Computed values

aqueous cleavage of the Si-B bond of SiH2(OH)-BH3⁻ (a cluster model of boron-doped silicon) by OH⁻ with N(CH3)4⁺, 3 additional explicit water molecules, 1 M preassociated etchant, direct pathway without adduct formation
functional: B3LYP-D4/C-PCM
remark: this method missed its lab check
G(top) − G(bottom) at 25 °C for the two points that set the ωB97M-V barrier: 133.6 kJ/mol

aqueous-phase Ge–Si bond scission by HF + H3O⁺ in the SiGe model cluster GeH3-SiH3, 3 additional explicit water molecules, 1 M preassociated etchant, direct pathway without adduct formation
functional: B3LYP-D4/C-PCM
remark: this method missed its lab check; ωB97M-V's barriers for Ge and SiGe are far above those from measured etch rates
G(top) − G(bottom) at 25 °C for the two points that set the ωB97M-V barrier: 195.6 kJ/mol

Si(CH3)3–OH + H3O⁺(aq) (Si–O acid hydrolysis, low-k OSG cluster model), adduct-free direct pathway, 1 M etchant, 3 added explicit waters
functional: B3LYP-D4/C-PCM
remark: this method missed its lab check; a lower path may exist; probably too high, as the hydronium must stay beside the bond
G(top) − G(bottom) at 25 °C for the two points that set the ωB97M-V barrier: 74.0 kJ/mol

aqueous cleavage of the Ge-Ge bond of GeH2(OH)-GeH3 (a cluster model of germanium) by HF with H3O⁺, 3 additional explicit water molecules, 1 M preassociated etchant, direct pathway without adduct formation
functional: B3LYP-D4/C-PCM
remark: this method missed its lab check; ωB97M-V's barriers for Ge and SiGe are far above those from measured etch rates
G(top) − G(bottom) at 25 °C for the two points that set the ωB97M-V barrier: 162.8 kJ/mol

aqueous oxidation of the Si-H bond of Si(SiH3)(NH2)(OH)-H (a cluster model of silicon with nitrogen) by HO2⁻, stepwise oxidation mechanism, 3 additional explicit waters, etchant concentration 1 mol/L
functional: B3LYP-D4/C-PCM
remark: this method missed its lab check; probably overstates the barrier, as another protonated group would leave first; B3LYP-D4 and ωB97M-V disagree, so the saddle may be misplaced
G(top) − G(bottom) at 25 °C for the two points that set the ωB97M-V barrier: 27.5 kJ/mol

rupture of the Ga–O linkage of Ga(OH)2(H2O)-OGa(OH)2(H2O) (a molecular model of Ga2O3) in water on attack by HO2⁻ (whose O–O linkage stays intact), 3 extra explicit H2O, [etchant] = 1 M, incoming ligand coordinates to the metal first
functional: B3LYP-D4/C-PCM
remark: this method missed its lab check; the metal has fewer neighbors than in many solids, so may react far more easily than its film; the metal may hold too few waters; ωB97M-V's barriers on metals are below measured ones; forms with a further bridge, which can be much lower, were left out
G(top) − G(bottom) at 25 °C for the two points that set the ωB97M-V barrier: 37.6 kJ/mol

the aqueous cleavage of the Si-N bond of SiF3-N(SiH3)2 (a cluster model of silicon nitride) by water, no further explicit waters, etchant at 1 mol/L, associative path
functional: B3LYP-D4/C-PCM
remark: this method missed its lab check; ωB97M-V's Si-N barriers are far below those from measured etch rates
G(top) − G(bottom) at 25 °C for the two points that set the ωB97M-V barrier: 119.4 kJ/mol

hydrolysis of the Ge–O bond in the GeO2 cluster model Ge(OGeH3)2(OH)-OGeH3 by H2O in aqueous solution, neat H₂O, associative path, 3 added explicit H₂O
functional: B3LYP-D4/C-PCM
remark: this method missed its lab check
G(top) − G(bottom) at 25 °C for the two points that set the ωB97M-V barrier: 66.5 kJ/mol

Zr-N scission by HF2⁻ at an oxidized Zr nitride surface (aqueous, cluster model Zr(OH)3-NHZr(OH)3), 3 extra explicit H2O, [etchant] = 1 M, incoming ligand coordinates to the metal first
functional: B3LYP-D4/C-PCM
remark: this method missed its lab check; the metal has fewer neighbors than in many solids, so may react far more easily than its film; the metal may hold too few waters; ωB97M-V's barriers on metals are below measured ones; forms with a further bridge, which can be much lower, were left out
G(top) − G(bottom) at 25 °C for the two points that set the ωB97M-V barrier: 65.5 kJ/mol

the aqueous cleavage of the Si-N bond of Si(NHSiH3)(OH)2-NHSiH3 (a cluster model of silicon nitride) by HO2⁻ (keeping its O-O bond), 3 further explicit waters, etchant at 1 mol/L, associative path
functional: B3LYP-D4/C-PCM
remark: this method missed its lab check; ωB97M-V's Si-N barriers are far below those from measured etch rates
G(top) − G(bottom) at 25 °C for the two points that set the ωB97M-V barrier: 72.2 kJ/mol

the aqueous cleavage of the Si-O bond of Si(CH3)(OH)2-OSiH3 (a cluster model of a low-k organosilicate) by HF2⁻, 6 further explicit waters, etchant at 1 mol/L, associative path
functional: B3LYP-D4/C-PCM
remark: this method missed its lab check
G(top) − G(bottom) at 25 °C for the two points that set the ωB97M-V barrier: 57.5 kJ/mol

the aqueous oxidation of the Si-C bond of Si(OH)F2-CH2SiH3 (a cluster model of SiC or SiCO) by peracetic acid, 3 further explicit waters, etchant at 1 mol/L, multistep oxidation
functional: B3LYP-D4/C-PCM
remark: this method missed its lab check
G(top) − G(bottom) at 25 °C for the two points that set the ωB97M-V barrier: 109.8 kJ/mol